Computed values

crystal  space group  system  theory  atomic volume [Å3/atom]
orthorhombic ordered Sn0.2Ge0.4Si0.4  Imm2, no. 44  +3% uniaxial strain along [100]  PET-OMat-S (machine-learned potential)  25.0